amorphous InGaZnO4 with a low mass density of 5.24 g cm⁻³, O atom (neighbours Ga at 1.83 Å (which has 4 O), Ga at 1.85 Å (4 O), Zn at 1.94 Å (4 O)), defect-free quenched configuration #6, spectral broadening 1 eV, measured ZnO peak used as the energy calibration standard by r2SCAN with half a core hole (remark: not checked against measurements; a learned potential made the glass) => O K-edge peak absorption cross section (single peak) 1.38 Mb
amorphous In-Ga-Zn-O (In:Ga:Zn = 5:1:3), O atom (neighbours Zn at 1.89 Å (which has 4 O), Zn at 2.01 Å (4 O), Zn at 2.02 Å (4 O), In at 2.31 Å (5 O); 3.3 Å from the defect) at an O vacancy (charge +2; the missing O was bonded to 2 In and 2 Zn; nearest metals In at 2.1 Å, Zn at 2.4 Å, In at 2.5 Å, Zn at 2.7 Å and Zn at 2.9 Å), convolved with a 1 eV broadening function, energies calibrated on the observed peak of ZnO by LAK with a full core hole on r2SCAN geometries (remark: not checked against measurements; a learned potential made the glass; includes a lasting rearrangement of the glass) => absolute height of the 1st of 3 peaks in the oxygen K-edge absorption spectrum 1.13 Mb, σ_peak (O K-edge, 2nd of 3 peaks) 0.84 Mb, absolute height of the 3rd of 3 oxygen K-edge absorption peaks 0.54 Mb
amorphous In-Zn oxide (In:Zn = 5:1), O atom (neighbours In at 2.09 Å (which has 5 O), In at 2.11 Å (5 O), In at 2.35 Å (6 O), In at 2.39 Å (6 O)), defect-free, quenched sample 2, 1 eV broadening, energy scale calibrated to ZnO's measured peak by LAK with a full core hole on r2SCAN geometries (remark: not checked against measurements; a learned potential made the glass) => absolute height of the 1st of 2 peaks in the oxygen K-edge absorption spectrum 1.23 Mb, σ_peak (O K-edge, 2nd of 2 peaks) 0.89 Mb
amorphous In-Ga-Zn oxide (In:Ga:Zn = 2:1:3), O atom (neighbours Ga at 1.89 Å (which has 5 O), Zn at 1.96 Å (4 O), Zn at 2.02 Å (4 O)), defect-free, quenched sample 1, 1 eV broadening, energy scale calibrated to ZnO's measured peak by r2SCAN with half a core hole (remark: not checked against measurements; a learned potential made the glass) => absolute height of the 1st of 2 peaks in the oxygen K-edge absorption spectrum 1.14 Mb, σ_peak (O K-edge, 2nd of 2 peaks) 0.48 Mb
amorphous In-Ga-Zn oxide (In:Ga:Zn = 2:1:1), mean spectrum of 8 random O atoms, defect-free, quenched sample 8, 1 eV broadening, energy scale calibrated to ZnO's measured peak by r2SCAN with a full core hole (remark: not checked against measurements; a learned potential made the glass) => O K-edge peak absorption cross section (single peak) 1.04 Mb
amorphous indium-gallium oxide (2:1 In:Ga), O atom (neighbours In at 2.00 Å (which has 5 O), In at 2.09 Å (5 O), In at 2.13 Å (6 O)), defect-free quenched configuration #7, spectral broadening 1 eV, measured ZnO peak used as the energy calibration standard by LAK with a full core hole on r2SCAN geometries (remark: not checked against measurements; a learned potential made the glass) => absolute height of the 1st of 2 peaks in the oxygen K-edge absorption spectrum 0.95 Mb, σ_peak (O K-edge, 2nd of 2 peaks) 0.74 Mb
amorphous gallium-zinc oxide (1:2 Ga:Zn), O atom (neighbours Ga at 1.84 Å (which has 4 O), Zn at 1.87 Å (4 O), Zn at 1.99 Å (4 O); 2.63 Å from the defect) at an O vacancy (charge +2; the missing O was bonded to 1 Ga and 2 Zn; nearest metals Zn at 2.1 Å, Ga at 2.5 Å, Zn at 2.5 Å, Ga at 2.6 Å and Ga at 3.7 Å), convolved with a 1 eV broadening function, energies calibrated on the observed peak of ZnO by r2SCAN with a full core hole (remark: not checked against measurements; a learned potential made the glass) => absolute height of the 1st of 3 peaks in the oxygen K-edge absorption spectrum 1.15 Mb, σ_peak (O K-edge, 2nd of 3 peaks) 0.91 Mb, absolute height of the 3rd of 3 oxygen K-edge absorption peaks 0.47 Mb
amorphous gallium-zinc oxide (5:1 Ga:Zn), O atom (neighbours Ga at 1.80 Å (which has 4 O), Ga at 1.83 Å (4 O), Zn at 2.03 Å (5 O)), defect-free quenched configuration #7, spectral broadening 1 eV, measured ZnO peak used as the energy calibration standard by r2SCAN with a full core hole (remark: not checked against measurements; a learned potential made the glass) => absolute height of the 1st of 2 peaks in the oxygen K-edge absorption spectrum 0.91 Mb, σ_peak (O K-edge, 2nd of 2 peaks) 1.03 Mb
amorphous In-Ga-Zn-O (In:Ga:Zn = 3:2:1), mean spectrum of 8 random O atoms, defect-free quenched configuration #8, spectral broadening 1 eV, measured ZnO peak used as the energy calibration standard by LAK with a full core hole on r2SCAN geometries (remark: not checked against measurements; a learned potential made the glass) => absolute height of the 1st of 2 peaks in the oxygen K-edge absorption spectrum 0.94 Mb, σ_peak (O K-edge, 2nd of 2 peaks) 0.82 Mb
amorphous Ga-Zn oxide (Ga:Zn = 2:1), O atom (neighbours Ga at 1.83 Å (which has 4 O), Ga at 1.87 Å (5 O), Zn at 1.98 Å (4 O)), defect-free, quenched sample 3, 1 eV broadening, energy scale calibrated to ZnO's measured peak by r2SCAN with half a core hole (remark: not checked against measurements; a learned potential made the glass) => absolute height of the 1st of 3 peaks in the oxygen K-edge absorption spectrum 0.99 Mb, σ_peak (O K-edge, 2nd of 3 peaks) 1.16 Mb, absolute height of the 3rd of 3 oxygen K-edge absorption peaks 0.43 Mb
amorphous gallium-zinc oxide (1:1 Ga:Zn), O atom (neighbours Ga at 1.79 Å (which has 4 O), Ga at 1.81 Å (5 O), Zn at 2.03 Å (4 O)), defect-free quenched configuration #3, spectral broadening 1 eV, measured ZnO peak used as the energy calibration standard by r2SCAN with a full core hole (remark: not checked against measurements; a learned potential made the glass) => absolute height of the 1st of 2 peaks in the oxygen K-edge absorption spectrum 1.10 Mb, σ_peak (O K-edge, 2nd of 2 peaks) 0.59 Mb
amorphous In-Ga-Zn-O (In:Ga:Zn = 3:1:2), O atom (neighbours Ga at 1.84 Å (which has 4 O), Zn at 2.00 Å (4 O), In at 2.25 Å (6 O)), defect-free quenched configuration #5, spectral broadening 1 eV, measured ZnO peak used as the energy calibration standard by r2SCAN with a full core hole (remark: not checked against measurements; a learned potential made the glass) => absolute height of the 1st of 2 peaks in the oxygen K-edge absorption spectrum 1.27 Mb, σ_peak (O K-edge, 2nd of 2 peaks) 0.47 Mb